formula; case; functional; remark; result
normal spinel magnesium aluminum oxide; Fe substitutional on Al; HSE06; this method missed its lab check on levels; emission linewidth at 300 K for hole capture by the -1 charge state 0.75 eV
free pair of neutral vanadium and niobium atoms; b = 0 trajectory on the lowest electronic state found, as a function of relative translational energy; scalar-relativistic MP2; "not checked against measurements; less sure, as one determinant describes the pair poorly"; r_min at 300 eV 0.796 Å
Al2O3(0001) (α phase, clean surface); Si atom (bonded to N and 3 C) of intact adsorbed SiMe3(NMe2), adsorbate coverage of 0.73 per nm²; HSE06 ΔSCF on r2SCAN+rVV10 geometries; not checked against measurements; Si 2p3/2 binding energy shift with respect to Si bound to one N and 3 C in gaseous (dimethylamino)trimethylsilane 0.36 eV
wurtzite GaN with In on 33.3% of the cation sites; (0001) film at 0% biaxial strain, one quasi-random Ga32In16N48 cell; PBEsol; not checked against measurements; open-circuit longitudinal sound velocity along the c axis 7.02 km s⁻¹
dissociative electron attachment to gas-phase GeF2(NH2) yielding F⁻ and GeF(NH2); -; ωB97M-V//ωB97X-D3(BJ); not checked against measurements; thermodynamic threshold energy at 0 K -0.28 eV
the gas-phase dissociative electron attachment e⁻ + SiCl3(NH2) → SiCl3 + NH2⁻; -; ωB97M-V//ωB97X-D3(BJ); not checked against measurements; thermodynamic threshold energy at 0 K 4.07 eV
atomic H adlayer on Si-terminated TaSi2(10-12); slab area 1.53 × 10⁻¹⁴ cm² per cell; rev-vdW-DF2; "not checked against measurements; the surface itself rearranges; at best metastable in rev-vdW-DF2"; E_f per adsorbate at 23.6 nm⁻² (average, referenced to H2(g)) -0.05 eV
formation of neutral [Sn(OH)4(H2O)2] and H⁺ from the [Sn(OH)3(H2O)3]⁺ cation in water; -; DLPNO-CCSD(T)/CBS//B3LYP-D4 plus ωB97M-V/SMD solvation with no outer waters and a literature proton hydration energy; "the same calculation in ωB97M-V/SMD missed its lab check; the method's mean absolute error on like measurements is 4.4 log units"; pKa (25 °C) 0.5